When a vacancy of O in wurtzite BeO (space group P63mc) (net spin 1 μB at charge -1 and 0 μB at charge -2) is calculated with HSE06 (remark: one charge is never the lowest (negative U); such energies were too low in their lab check), the vertical photoionization energy (electron release from charge -2) is 3.21 eV and the vertical emission energy if radiative (hole capture at charge -2) is 6.35 eV.
When P on N's site next to interstitial F in wurtzite GaN (space group P63mc) (net spin 0 μB at charge +1 and 1 μB at charge 0) is calculated with HISS (remark: one charge is never the lowest (negative U); such values missed their lab check), the vertical photoionization energy (electron release from charge 0) is 3.76 eV and the vertical emission energy if radiative (hole capture at charge 0) is 0.29 eV.